Simulation summary

NaIrF5 in C2/c, monoclinic; DFT-r2SCAN; formation energy: -2.1 eV/atom
La2RuIr3Si4 in P-4m2, tetragonal; DFT-r2SCAN; formation energy: -1.1 eV/atom